Computed values

Crystal  Space group  Theory  Result
trigonal Cs2CaMnI6  P-3m1, #164  r²SCAN+U+rVV10  field gradient Vzz (I) 14.9 ×10²¹ V/m²; field gradient's asymmetry (I) 0.71; quadrupole coupling size (I) 247 MHz; highest NQR line (I) 68.5 MHz
CaPdAl  P-62m  r2SCAN meta-GGA  field gradient Vzz (Ca) 1.93 ×10²¹ V/m²; field gradient's asymmetry (Ca) 0.83; quadrupole coupling size (Ca) 1.91 MHz; highest NQR line (Ca) 0.378 MHz; field gradient Vzz (Al) 1.32 ×10²¹ V/m²; field gradient's asymmetry (Al) 0.59
monoclinic CoPtTe4  C2/m, #12  r²SCAN+rVV10  field gradient Vzz (Co) 2.41 ×10²¹ V/m²; field gradient's asymmetry (Co) 0.44; quadrupole coupling size (Co) 24.4 MHz; highest NQR line (Co) 5.13 MHz
orthorhombic BaSb2O6  Fddd, #70  r2SCAN meta-GGA  field gradient Vzz (Ba) -7.78 ×10²¹ V/m²; field gradient's asymmetry (Ba) 0.56; quadrupole coupling size (Ba) 44.4 MHz; highest NQR line (Ba) 23.3 MHz; field gradient Vzz (Sb) 6.37 ×10²¹ V/m²; field gradient's asymmetry (Sb) 0.76
trigonal Ca2MgNiGa6  P-3m1, #164  r2SCAN meta-GGA  field gradient Vzz (Ga) -5.60 ×10²¹ V/m²; field gradient's asymmetry (Ga) 0.32; quadrupole coupling size (Ga) 23.2 MHz; highest NQR line (Ga) 11.8 MHz
Y5In4Ga  P4/mmm  r2SCAN meta-GGA  field gradient Vzz (Ga) 0.68 ×10²¹ V/m²; field gradient's asymmetry (Ga) 0.00; quadrupole coupling size (Ga) 2.81 MHz; highest NQR line (Ga) 1.40 MHz
Y6Rh5Ga  Immm  r2SCAN meta-GGA  field gradient Vzz (Ga) -1.43 ×10²¹ V/m²; field gradient's asymmetry (Ga) 0.73; quadrupole coupling size (Ga) 5.90 MHz; highest NQR line (Ga) 3.20 MHz
cubic AgSn2Se4  Fd-3m, #227  r²SCAN+rVV10  field gradient Vzz (Ag) 0.00 ×10²¹ V/m²; field gradient Vzz (Sn) -1.39 ×10²¹ V/m²; field gradient's asymmetry (Sn) 0.00; field gradient Vzz (Se) -2.92 ×10²¹ V/m²; field gradient's asymmetry (Se) 0.00
hexagonal Y6MnTe2  P-62m, #189  r²SCAN+rVV10  field gradient Vzz (Mn) 2.60 ×10²¹ V/m²; field gradient's asymmetry (Mn) 0.00; quadrupole coupling size (Mn) 20.8 MHz; highest NQR line (Mn) 6.23 MHz; field gradient Vzz (Te) -4.18 ×10²¹ V/m²; field gradient's asymmetry (Te) 0.00
Li3Ga(BO3)2  P-1  r2SCAN meta-GGA  field gradient Vzz (Ga) -5.52 ×10²¹ V/m²; field gradient's asymmetry (Ga) 0.92; quadrupole coupling size (Ga) 22.8 MHz; highest NQR line (Ga) 12.9 MHz
monoclinic TlLaSiS4  P21, #4  r²SCAN+rVV10  field gradient Vzz (Si) -1.21 ×10²¹ V/m²; field gradient's asymmetry (Si) 0.50
hexagonal EuMgCd  P-62m, #189  r2SCAN meta-GGA  field gradient Vzz (Eu) 2.98 ×10²¹ V/m²; field gradient's asymmetry (Eu) 0.59; quadrupole coupling size (Eu) 65.0 MHz; highest NQR line (Eu) 18.4 MHz; field gradient Vzz (Mg) 0.32 ×10²¹ V/m²; field gradient's asymmetry (Mg) 0.61
monoclinic Mg5Ag12Al2  C2/m, #12  r2SCAN meta-GGA  field gradient Vzz (Al) -0.62 ×10²¹ V/m²; field gradient's asymmetry (Al) 0.49; quadrupole coupling size (Al) 2.19 MHz; highest NQR line (Al) 0.630 MHz
tetragonal LaY2Au3  P4/mmm, #123  r2SCAN meta-GGA  field gradient Vzz (La) -7.35 ×10²¹ V/m²; field gradient's asymmetry (La) 0.00; quadrupole coupling size (La) 36.6 MHz; highest NQR line (La) 7.84 MHz; field gradient Vzz (Y) 1.85 ×10²¹ V/m²; field gradient's asymmetry (Y) 0.00
tetragonal Sc2AlGe2  P4/mbm, #127  r2SCAN meta-GGA  field gradient Vzz (Sc) 1.60 ×10²¹ V/m²; field gradient's asymmetry (Sc) 0.42; quadrupole coupling size (Sc) 8.52 MHz; highest NQR line (Sc) 1.79 MHz; field gradient Vzz (Al) -0.68 ×10²¹ V/m²; field gradient's asymmetry (Al) 0.00
orthorhombic Ti3BiN  Cmcm, #63  r2SCAN meta-GGA  field gradient Vzz (Bi) 50.6 ×10²¹ V/m²; field gradient's asymmetry (Bi) 0.13; quadrupole coupling size (Bi) 516 MHz; highest NQR line (Bi) 85.9 MHz; field gradient Vzz (N) -1.30 ×10²¹ V/m²; field gradient's asymmetry (N) 0.10